m-HfO2(-111) (bare, then O exchanged for 2 F, 5.3/nm²), recoil ejection of HfF from the surface, kick along the outward normal to the group HfF as a whole, which has 3 Hf-O and 4 Hf-F bonds to the surface and whose Hf lies 1.86 Å below the highest atom, 1.31 nm² cell at 0 K, one trajectory after a recoil of 20.54 eV, the departing fragment being the kicked atoms with any ligands that hung on them, less any that have broken away by r²SCAN molecular dynamics (remark: may be off, as the trajectory didn't conserve energy well) => rise of the departing fragment at 13.13 fs 0.58 Å, rise of the departing fragment at 23.66 fs 1.03 Å, rise of the departing fragment at 37.04 fs 1.55 Å, rise of the departing fragment at 51.36 fs 2.04 Å, rise of the departing fragment at 68.49 fs 2.53 Å, rise of the departing fragment at 88.5 fs 3.02 Å